Calculated properties

When Ir2Ni4In2BC in I4/mmm is calculated with SOGGA11, the DOS near EF (about ±0.2 eV) is 0.607 states/eV per atom.
We ran rSCAN on CuSnS3 in R-3 and found that its DOS near EF (about ±0.2 eV) is 0.652 states/eV per atom.
When MgTlAsCl6 in P312 (at the lattice parameters of MgTlSbCl6) is calculated with DFT-HSE06 (remark: without LO-TO splitting), the highest-frequency Γ mode without LO–TO splitting is 281 cm-1.
We ran DFT-r2SCAN on Cu2InAlO4 in P2/m and found that its lowest zone-centre optic mode frequency (negative when imaginary) is 65.21 cm-1, its directionally averaged lattice thermal conductivity κL at 300 K is 17.23 W m⁻¹ K⁻¹ and its isotropic average of the lattice thermal conductivity tensor at 300 K in the absence of isotopic disorder is 17.50 W m⁻¹ K⁻¹.